ScInSiGeO7 (space group P1), neutral O interstitial, 33-atom cell, from the pure elements
functional: LDA
remark: doubtful: it includes the strain energy of another functional's geometry
defect formation energy: 0.63 eV

Al4AgNi2Ru (space group R-3m), neutral Ru-on-Ni antisite, 32-site supercell, all Δμ = 0 relative to the elemental phases
functional: PBE
defect formation energy: -0.23 eV